DFT results

anisotropic Eliashberg theory in r²SCAN gives AlLi₂B₂ (R3̄m) a superconducting transition temperature from anisotropic Eliashberg theory with the r2SCAN functional of 37.0 K.

r2SCAN predicts that Mn₃MoW₂B₄ (Amm2) has a density ρ of 10.87 g/cm³, a ΔE vs. competing phases of 18 meV/atom, a cohesive energy per atom of 6.02 eV atom⁻¹ and an electronic density of states at the Fermi level N(EF) of 0.30 per eV per atom.

r2SCAN gives CsBr₂F (P4/mmm) an electronic part of the relative permittivity (εel) of 3.32, a frequency of the softest optical mode at the Brillouin-zone center of -65 cm^-1 and a max. Gamma-point phonon frequency (incl. LO/TO splitting) of 289 cm^-1.

r2SCAN predicts that Pt₂YB (P6₂22) has an α_sol (flat surface) of 47 %, a plasmonic quality factor −ε1/ε2 at 633 nm of 0.00, a reflectance (633 nm) of 51 %, a visible light transmission (VLT) at 10 nm film thickness of 26 %, a 633 nm reflectivity contrast between light polarizations of 1 points and an intermediate-to-maximum principal plasma frequency ratio of 0.59.